When a Mg monovacancy (VMg) in Mg3Al2Si3O12 garnet is calculated with r2SCAN with HSE06 band edges (remark: further charges may be stable), the PL FWHM (300 K, electron capture, initial charge -1) is 0.85 eV.

We ran r2SCAN with HSE06 band edges on Li on Mg's site in MgO in Fm-3m (remark: further charges may be stable) and found that its PL FWHM (300 K, electron capture, initial charge 0) is 0.72 eV.